Task: estimate the r2SCAN0, of the electrons alone, at long wavelengths result for pyrite-type MgTe₂.
Answer: birefringence 0.000 and refractive index 2.719

Q: What does r2SCANh, of the electrons alone, at long wavelengths give for TaTiKO₅ [Pnma]?
A: The birefringence is 0.236 and the refractive index is 1.940.

Q: What does HSEsol, of the electrons alone, at long wavelengths give for GaCd₂CuTe₄ [I4̄]?
A: The birefringence is 0.007 and the refractive index is 2.897.

Q: What does HSE06, of the electrons alone, at long wavelengths give for W₂AgErO₈ [C2/m]?
A: The birefringence is 0.094 and the refractive index is 2.036.

Task: estimate the HSE06, of the electrons alone, at long wavelengths result for Li₄P₂O₇ [P1̄].
Answer: birefringence 0.017 and refractive index 1.508

Task: estimate the r2SCANh, of the electrons alone, at long wavelengths result for HgTeO₃ [P1̄].
Answer: birefringence 0.056 and refractive index 2.111

Q: What does r2SCAN, of the electrons alone, at long wavelengths give for BaPbSi2O6 [P21]?
A: The birefringence is 0.036 and the refractive index is 1.778.

Task: estimate the HSE06, of the electrons alone, at long wavelengths result for perovskite LuGaO3 [Pnma].
Answer: birefringence 0.028 and refractive index 2.002